Calculated properties

the transition state of the gas-phase protolysis Al(CH3CH(CH3)O)(CH3)2 + CH3OH → Al(CH3O)(CH3)2 + CH3CH(CH3)OH (S = 0 pathway) was studied in ωB97X-D3(BJ), where its imaginary frequency magnitude equals 1008 cm-1 and its q_Hirshfeld (first reactant fragment) equals -0.03 e.
the transition state of the gas-phase ligand exchange PtH(CH3)2Cp + SiH4 → PtH2(CH3)Cp + SiH3CH3 (S = 0 pathway) was studied in ωB97X-D3(BJ), where its imaginary frequency magnitude equals 392 cm-1, its platinum–silicon interatomic distance for the additional bond joining the reactants equals 2.28 Å, its Pt-Si Mayer bond order (extra bond between the reactants) equals 0.63, its platinum–hydrogen interatomic distance for the additional bond joining the reactants equals 1.89 Å, its Pt-H Mayer bond order (extra bond between the reactants) equals 0.26 and its q_Hirshfeld (first reactant fragment) equals -0.04 e.
the transition state of the gas-phase oxidative addition Rh(hfac)(CO)2 + SiH2Cl2 → RhH(SiHCl2)(hfac)(CO)2 (singlet path; hfac: hexafluoroacetylacetonate) was studied in ωB97X-D3(BJ), where its imaginary frequency magnitude equals 115 cm-1 and its q_Hirshfeld (first reactant fragment) equals 0.07 e.
the Ta(CH₃)₃Cl₂ + HI → Ta(CH₃)₂Cl₂I + CH₄ TS (protolysis, gas phase) (S = 0 pathway) was studied in ωB97X-D3(BJ), where its imaginary frequency magnitude equals 243 cm-1 and its q_Hirshfeld (first reactant fragment) equals 0.01 e.
Within ωB97X-D3(BJ), the transition state of the gas-phase silylation Sn(N(CH3)2)4 + Si2H6 → Sn(N(CH3)2)3(SiH3) + SiH3N(CH3)2 (singlet path) is found to have an imaginary frequency magnitude of 257 cm-1, a tin–silicon interatomic distance for the additional bond joining the reactants of 3.22 Å, a Sn-Si Mayer bond order (extra bond between the reactants) of 0.14 and a q_Hirshfeld (first reactant fragment) of 0.22 e.
Within ωB97X-D3(BJ), the gas-phase IrCl(CO)₃ + CH₄ → IrH(CH₃)Cl(CO)₃ oxidative addition transition state (S = 0 pathway) is found to have an imaginary frequency magnitude of 988 cm-1 and a q_Hirshfeld (first reactant fragment) of -0.04 e.
Within ωB97X-D3(BJ), the transition state of the gas-phase protolysis Hf(N(CH3)2)3Cp + CH3OH → Hf(N(CH3)2)2(CH3O)Cp + HN(CH3)2 (S = 0 pathway) is found to have an imaginary frequency magnitude of 222 cm-1 and a q_Hirshfeld (first reactant fragment) of 0.00 e.
the gas-phase RhH(PF₃)₃ + CH₄ → RhH₂(CH₃)(PF₃)₃ oxidative addition transition state (S = 0 pathway) was studied in ωB97X-D3(BJ), where its imaginary frequency magnitude equals 886 cm-1 and its q_Hirshfeld (first reactant fragment) equals 0.06 e.
Within ωB97X-D3(BJ), the transition state of the gas-phase ligand exchange Al(C2H5)2Cl + Zn(C2H5)2 → Al(C2H5)3 + Zn(C2H5)Cl (singlet path) is found to have an imaginary frequency magnitude of 45 cm-1 and a q_Hirshfeld (first reactant fragment) of -0.04 e.
Within ωB97X-D3(BJ), the transition state of the gas-phase insertion Si(CH3)4 + SiF2 → CH3Si(CH3)2SiF2CH3 (singlet path) is found to have an imaginary frequency magnitude of 395 cm-1 and a q_Hirshfeld (first reactant fragment) of 0.14 e.
the GeCl₂(NH₂)₂ + NH₃ → GeCl(NH₂)₃ + HCl TS (protolysis, gas phase) (S = 0 pathway) was studied in ωB97X-D3(BJ), where its imaginary frequency magnitude equals 360 cm-1 and its q_Hirshfeld (first reactant fragment) equals -0.16 e.
the transition state of the gas-phase silylation Hf(N(CH3)2)3Cp + SiH4 → Hf(N(CH3)2)3(SiH3) + CpH (singlet path) was studied in ωB97X-D3(BJ), where its imaginary frequency magnitude equals 325 cm-1, its hafnium–hydrogen interatomic distance for the additional bond joining the reactants equals 2.24 Å, its Hf-H Mayer bond order (extra bond between the reactants) equals 0.15 and its q_Hirshfeld (first reactant fragment) equals 0.25 e.